Calculations on wurtzite boron monophosphide with DFT (LDA) yield an average electronic part of the relative permittivity of 9.157. Experimentally, BP (zincblende, F-43m) has an electronic permittivity of 8.6.
With DFT-r2SCAN, we obtain for cubic perovskite potassium trifluoromagnesate a calculated band gap of 8.3 eV.